With r2SCAN molecular dynamics, we obtain for the recoil ejection of SiF2(OH) from the surface of reconstructed a-SiO2 surface with OH, further modified with 4.1 HF per nm² (outward momentum normal to the surface imparted to the entire SiF2(OH) moiety, attached via 1 Si–O bond with its Si lying 2.76 Å beneath the topmost atom, 1.45 nm² simulation cell, 0 K) (remark: not checked against measurements; a learned potential made the glass) a kinetic energy left in the outward centre-of-mass motion of SiF2(OH) once free of the surface, estimated for a recoil of 15.33 eV of 0.08 eV and a kinetic energy left in the outward centre-of-mass motion of SiF2(OH) once free of the surface, estimated for a recoil of 16.31 eV of 2.21 eV.